Computed values

Calculations on orthorhombic ZnSiN2 [Pna21] with hybrid DFT (HSE06) yield a lattice thermal conductivity in its best direction at 300 K by the Boltzmann equation in HSE06 of 61.07 W/(m K) and a rise in the lattice thermal conductivity in HSE06 at 300 K with one isotope of each element of 3.4 %. Calculations on the (010) surface of ZnHfN2 [Pna21] with DFT (r2SCAN) yield a surface energy of 1.80 J/m². With DFT (r2SCAN), we obtain for AgCd2AlO4 [I-42m] a density of 6.13 g/cm³ and an energy above competing phases of 93 meV/atom. Calculations on the (001) surface of CaAl2O4 [P21/m] with DFT (r2SCAN) yield a surface energy of 1.29 J/m². Calculations on Ca2Al2S5 [P-3m1] with r2SCAN+rVV10 yield a shear modulus of 24 GPa and a Young's modulus of 61 GPa. Calculations on strontium indate (SrIn2O4) [P63] with r2SCANh (remark: without LO-TO splitting) yield a highest zone-center phonon frequency of 770 cm⁻¹. Calculations on Ca2Rh2Al [Immm] with DFT (r2SCAN) yield a shear modulus of 34 GPa and a Young's modulus of 89 GPa. With isotropic Eliashberg theory in r2SCAN, we obtain for Zr2As3Se [P4mm] a superconducting temperature by isotropic Eliashberg theory in r2SCAN, with any correction for spin-orbit coupling of 0.0 K.